First-principles data

1. Pd2Fe2CoPtNi2 (Pmmm, No. 47), superlattice with a 1 + 1 repeat: PBEsol (remark: doubtful: it includes the strain energy of another functional's geometry) formation energy -0.06 eV/atom
2. K2TlInO2Se2 (Pmm2), 1 + 1 superlattice: LAK (remark: doubtful: it includes the strain energy of another functional's geometry) formation energy -1.05 eV/atom
3. Al3AsSb2 (P3m1): PET-OMat-S (machine-learned potential) formation energy -0.23 eV/atom
4. ordered TaWGe0.5Si3.5 (Imm2, No. 44), superlattice with a 1 + 1 repeat: PBEsol formation energy -0.43 eV/atom
5. cubic SrZrO3 (Pm-3m): LDA (remark: doubtful: it includes the strain energy of another functional's geometry) formation energy -3.64 eV/atom; vs experimental value: SrZrO3 (Pnma): formation enthalpy = -422.6 kcal/mol (298 K)
6. LaHO2 (P21/m, No. 11): PBEsol formation energy -2.65 eV/atom
7. ordered Cs0.5Rb0.5CuS2 (Amm2, No. 38), superlattice with a 1 + 1 repeat: PET-OMAD-S (machine-learned potential) formation energy -0.57 eV/atom
8. zinc indium sulfide (ZnIn2S4), freestanding sheet: r2SCAN+D3(BJ) (remark: doubtful: it includes the strain energy of another functional's geometry) formation energy -0.75 eV/atom
9. RuPtNi2Si4 (Pm, No. 6), superlattice with a 1 + 1 repeat: r²SCAN (remark: doubtful: it includes the strain energy of another functional's geometry) formation energy -0.55 eV/atom
10. TiGaAl2As4 (P-4m2): rVV10 formation energy -0.34 eV/atom
11. HfTiCN (Pm), 2 + 2 superlattice: WC formation energy -1.58 eV/atom
12. L12-ordered Fe3Pt: LDA (remark: doubtful: it includes the strain energy of another functional's geometry) formation energy 0.01 eV/atom
13. AgCu2In (P4/mmm, No. 123): MACE-MPA-0 (machine-learned potential) formation energy 0.04 eV/atom
14. ordered Ge0.5Si0.5O2 (P21, No. 4): PBE (remark: doubtful: it includes the strain energy of another functional's geometry) formation energy -2.15 eV/atom
15. LaCeCu2Sn2 (P-6m2), 2 + 2 superlattice: PBEsol formation energy -0.52 eV/atom
16. Lu2PBi (R-3m): PBE formation energy -1.12 eV/atom